DFT results

| compound | method | remark | result |
|---|---|---|---|
| TaBr$_{3}$* on Al-terminated Al$_{3}$Ta(110) | rev-vdW-DF2 | - | nearest-neighbor distance from adsorbate Ta to surface Ta 2.66 Å; shortest Ta–Al bond length between adsorbate and surface 2.75 Å; shortest Br–Al bond length between adsorbate and surface 2.51 Å; longest Ta-Br bond length in the adsorbate 2.78 Å |
| Ta(HF)NF$_{4}$ on N-terminated ε-TaN(10$\bar{1}$1) | rev-vdW-DF2 | some starts fell apart, so it may be short-lived | nearest-neighbor distance from adsorbate Ta to surface Ta 3.44 Å; shortest F–Ta bond length between adsorbate and surface 2.09 Å; shortest N–Ta bond length between adsorbate and surface 2.10 Å; longest Ta-F bond length in the adsorbate 2.54 Å; intra-adsorbate F–H bond length 0.94 Å; intra-adsorbate Ta–N bond length 1.87 Å |